Computed values

We ran PBEsol on MgCN2 (I-42d, No. 122) and found that its relative total energy (P63/mmc phase taken as zero) is 93.15 meV per atom.
We ran LAK on rock-salt BaO (Fm-3m) (remark: doubtful: it includes the strain energy of another functional's geometry) and found that its relative total energy (P63/mmc phase taken as zero) is -30.26 meV per atom.